Calculated properties

With r2SCAN+rVV10, we obtain for TaWRu4In2 in P-3m1, trigonal (3/3 superlattice) (remark: doubtful: it includes the strain energy of another functional's geometry) an E_form of -0.17 eV/atom. With r2SCAN+D3(BJ), we obtain for SnSeS in P3m1, trigonal (4/4 superlattice) a cell volume per atom of 24.6 Å3/atom.